## Zr₂MoPd (space group #123), cell parameters taken from Ta₂MoPd
LDA (VWN) results
density of states within about 0.2 eV of the Fermi level: 0.590 states/eV per atom
mean Fermi velocity: 3.553 10⁵ m/s

## CaMn₂P₂ (space group #11)
DFT-PBEsol results
remark: doubtful; without LO-TO splitting
highest zone-center phonon frequency: 413 cm⁻¹

## BaAuSn (space group #194), (11-20) biaxial strain, ε_∥ = +1.5%, ε_⊥ = 0
HSEsol results
lowest optical phonon at the zone centre (negative if imaginary): 34.15 cm⁻¹

## TiIrGe (space group #187), -1.5% axial strain in the [0001] direction
WC results
density of states within about 0.2 eV of the Fermi level: 0.635 states/eV per atom
mean Fermi velocity: 4.444 10⁵ m/s

## InP (space group #194)
DFT-HSE06 results
theoretical band gap: 0.00 eV
measured: InP (F-43m): band gap = 1.3 eV (300 K)

## Sc2AlN3 (space group Immm)
SCAN0 results
theoretical band gap: 2.55 eV

## InGa₃N₄ (space group #115)
PET-MAD-S 1.6 (machine-learned potential) results
volume: 12.3 Å³ per atom

## auricupride (AuCu₃)
DFT-r2SCAN results
density of states within about 0.2 eV of the Fermi level: 0.257 states/eV per atom
mean Fermi velocity: 9.003 10⁵ m/s